Calculated properties

Compound & System & Functional & Remark & Result \\
\hline
Hf0.5Zr0.5O2:Ti (Pca2₁, Ti on 12.5% of cation sites) & (001) film, -2% biaxial strain, one Hf14Zr14Ti4O64 SQS, lowest-barrier unconstrained switching path found, 32 f.u. & r2SCAN+rVV10 & not checked against measurements; the path passes a structure below both polar states & ΔE_sw (switching barrier) 22.7 meV per formula unit \\
substitutional In on the Ta site 3.7 Å below the N-terminated ε-TaN(10-11) surface & - & RPBE on rescaled rev-vdW-DF2 geometries & the same calculation in rev-vdW-DF2 missed its lab check on pure metals; metastable, as a structure with a displaced host atom lies lower & substitutional impurity formation energy (μ_In set by gaseous InH3 minus 3/2 H2, μ_Ta by bulk solid Ta) 3.32 eV \\
amorphous In-Ga-Zn oxide (In:Ga:Zn = 1:4:1) & O atom (bonded to 2 In and 1 Ga; 3.39 Å from the defect) at an O vacancy with one H 3.1 Å away (charge -1; as H on metal; the missing O was bonded to 3 Ga; the metals nearest to the vacant site are Ga at 1.6 Å, Ga at 2.3 Å, Ga at 2.6 Å, Ga at 3.0 Å and Zn at 3.2 Å) & LAK on r2SCAN geometries & such values missed their lab check; a learned potential made the glass; it may ionize in a larger cell; metals trap two of the electrons, and in HSE06 such forms are almost never as stable as charge +1; includes a lasting rearrangement of the glass & ¹⁷O QCC (C_Q) 5.29 MHz \\
oxygen interstitial close to the amorphous Al2O3/amorphous InGa3Zn2O8 interface & 0.8 Å from interface 1 on the a-InGa3Zn2O8 side, q = +1: 1 O + 1 Zn neighbours, q = -2: 1 Al + 1 Ga + 1 Zn neighbours & HISS & one site in one model; shallow levels aren't counted; includes a wider rearrangement of the stack; the defect moves or rebonds away from this site; its depth differs with its charge & preferred charge state for a Fermi level at the valence band top of amorphous InGa3Zn2O8 1 e; charge state of lowest formation energy at the conduction band minimum of amorphous InGa3Zn2O8 -2 e \\
gas-phase channel e⁻ + BBr3·C4H8O → BBr3 + C4H8O•⁺ + 2 e⁻ & thf: tetrahydrofuran & CCSD(T)//ωB97X-D3(BJ) & not checked against measurements & thermochemical threshold at 0 K 10.29 eV \\
α-SnO & complex of F on the O site and K on the Sn site (F_O–K_Sn), charge state 0 & DFT (r2SCAN) & such values missed their lab check, which had only other elements & Sn 3d initial-state CLS (binding-energy scale, perfect-crystal reference) of one atom at a distance of 2.9 Å from the defect centre 0.07 eV; initial-state ΔE_B(Sn 3d), defective minus perfect crystal, for a single atom 3.0 Å from the defect centre (lower signed value of 2 site types there) 0.03 eV; Sn 3d BE shift vs. defect-free bulk in the initial-state approximation (single atom 3.0 Å from the defect centre, higher-valued of 2 environments at this distance) 0.17 eV; initial-state Sn 3d core-level shift (CLS) in binding energy vs. pristine bulk, mean over 2 atoms 3.8 Å from the defect centre 0.04 eV; initial-state Sn 3d core-level shift (CLS) in binding energy vs. pristine bulk, mean over 2 atoms 3.9 Å from the defect centre -0.22 eV; initial-state Sn 3d core-level shift (CLS) in binding energy vs. pristine bulk, mean over 2 atoms 4.7 Å from the defect centre 0.04 eV \\
ferroelectric Pca2_1 Hf0.5Zr0.5O2(111) film sandwiched between Ru(0001) electrodes under short-circuit conditions & 6 cation planes thick, ordered alloy, hcp Ru strained to fit the film, abrupt single-domain model, polarization counted from cubic fluorite, with Nb in place of the metal of the electrode's first plane at its top interface & TASK on r2SCAN+rVV10 geometries & not checked against measurements; such voltages were far off in lab checks, mostly with the wrong sign & built-in potential difference at zero D field (electron SBH, top minus bottom) -0.81 V \\
Al(CH3CH(CH2)CH3)2(dmap) adsorbed on Al/Cu-terminated θ-CuAl2(101) & dmap: 1-dimethylamino-2-propoxide & rev-vdW-DF2 & - & change in zero-point energy upon adsorption 0.03 eV; Bader charge on the adsorbate (net) -0.25 e; adsorption-induced work function shift Δφ for a surface area of 1.88 nm² per adsorbate -1.16 eV; highest adsorbate normal-mode frequency (harmonic approximation) 3047 cm-1 \\